Formula, Case, Method, Remark, Result
clean Ni(111), "ordered monolayer of the thiol C12H23F3S (R-SH → RS* + ½ H2, R = 12,12,12-trifluorododecyl), coverage 3.85 molecules nm⁻², 1 per surface cell", BEEF-vdW on rev-vdW-DF2 geometries, this kind of calculation missed its lab check; such changes were mostly too negative, work function shift relative to the uncoated surface 0.17 eV
bare Ta(110), "ordered monolayer of the phosphonic acid C4H11O3P (R-PO(OH)2 → RPO3* + H2, R = butyl), 3.72 molecules per nm², 2 per cell", optB88-vdW on rev-vdW-DF2 geometries, this kind of calculation missed its lab check; such changes were mostly too negative; noisy by about 0.05 eV, work function shift relative to the uncoated surface -2.61 eV
clean Rh(111), "ordered monolayer of the alkyne C10H18 (R-C≡CH → RCC* + ½ H2, R = octyl), coverage 5.36 molecules nm⁻², 1 per surface cell", BEEF-vdW on rev-vdW-DF2 geometries, this kind of calculation missed its lab check; such changes were mostly too negative, work function shift relative to the uncoated surface -1.39 eV
clean Pt(111), "ordered monolayer of the amine C18H39N (R-NH2 → RNH2*, R = octadecyl), coverage 3.75 molecules nm⁻², 1 per surface cell", r²SCAN+rVV10 on rev-vdW-DF2 geometries, this kind of calculation missed its lab check; such changes were mostly too negative, work function shift relative to the uncoated surface -3.20 eV
bare Ir(111), "ordered monolayer of the amine C10H6F17N (R-NH2 → RNH2*, R = 1H,1H,2H,2H-perfluorodecyl), 2.24 molecules per nm², 1 per cell", r²SCAN+rVV10 on rev-vdW-DF2 geometries, this kind of calculation missed its lab check; such changes were mostly too negative, work function shift relative to the uncoated surface -1.38 eV
bare AlN(10-10), "ordered monolayer of the carboxylic acid C7H5F9O2 (R-COOH → RCOO* + H*, R = 1H,1H,2H,2H-perfluorohexyl, H* on a surface anion), 2.59 molecules per nm², 2 per cell", rev-vdW-DF2, this kind of calculation missed its lab check; such changes were mostly too negative, "work function shift relative to the uncoated surface, from the vacuum potential step in the absence of band bending -0.12 eV"
bare rutile TiO2(110), "ordered monolayer of the carboxylic acid C9H18O2 (R-COOH → RCOO* + H*, R = octyl, H* on a surface anion), 2.61 molecules per nm², 1 per cell", BEEF-vdW on rev-vdW-DF2 geometries, this kind of calculation missed its lab check; sensitive to the slab's thickness; such changes were mostly too negative, "work function shift relative to the uncoated surface, from the vacuum potential step in the absence of band bending -1.33 eV"
bare rutile GeO2(110), "ordered monolayer of the thiol C4H10S (R-SH → RS* + H*, R = butyl, H* on a surface anion), 3.74 molecules per nm², 2 per cell", BEEF-vdW on rev-vdW-DF2 geometries, this kind of calculation missed its lab check; sensitive to the slab's thickness; such changes were mostly too negative, "work function shift relative to the uncoated surface, from the vacuum potential step in the absence of band bending -1.82 eV"
clean RuO2(110) surface, "ordered monolayer of the phosphonic acid C8H19O3P (R-PO(OH)2 → RPO3H* + H*, R = octyl, H* on a surface anion), coverage 2.55 molecules nm⁻², 1 per surface cell", r²SCAN+rVV10 on rev-vdW-DF2 geometries, "this kind of calculation missed its lab check; r2SCAN+rVV10's magnetism here may be an artefact; such changes were mostly too negative; without spin, though the layer may be magnetic", work function shift relative to the uncoated surface -0.62 eV
clean GaN(10-10) surface, "ordered monolayer of the phosphonic acid C6H2F5O3P (R-PO(OH)2 → RPO3H* + H*, R = pentafluorophenyl, H* on a surface anion), coverage 4.06 molecules nm⁻², 2 per surface cell", rev-vdW-DF2, "this kind of calculation missed its lab check; such changes were mostly too negative; protons moved, so the layer isn't quite the equation's product", "work function shift relative to the uncoated surface, from the vacuum potential step in the absence of band bending 1.69 eV"
unmodified WO3(001) in the monoclinic phase, "ordered monolayer of the thiol C6HF5S (R-SH → RS* + H*, R = pentafluorophenyl, H* on a surface anion), coverage 1.84 molecules nm⁻², 1 per surface cell", r²SCAN+rVV10 on rev-vdW-DF2 geometries, "this kind of calculation missed its lab check; such changes were mostly too negative; protons moved, so the layer isn't quite the equation's product", "work function shift relative to the uncoated surface, from the vacuum potential step in the absence of band bending -0.42 eV"
unmodified ZrO2(001) in the monoclinic phase, "ordered monolayer of the phosphonic acid C10H6F17O3P (R-PO(OH)2 → RPO3H* + H*, R = 1H,1H,2H,2H-perfluorodecyl, H* on a surface anion), coverage 1.86 molecules nm⁻², 1 per surface cell", rev-vdW-DF2, "this kind of calculation missed its lab check; such changes were mostly too negative; the surface may rebuild to a lower form; protons moved, so the layer isn't quite the equation's product; includes a rearrangement of the surface; the reference surface relaxed to a lower form", "work function shift relative to the uncoated surface, from the vacuum potential step in the absence of band bending -0.59 eV"
clean Ru(0001), "ordered monolayer of the carboxylic acid C12H25NO2 (R-COOH → RCOO* + ½ H2, R = 11-aminoundecyl), coverage 3.97 molecules nm⁻², 1 per surface cell", rev-vdW-DF2, this kind of calculation missed its lab check; such changes were mostly too negative, work function shift relative to the uncoated surface -2.59 eV